Calculated properties

Q: What does PBE+D3(BJ) give for CdHgBr4 in C2/m (on the lattice of CdHgCl4)?
A: The total (electronic + ionic) dielectric constant is 9.6.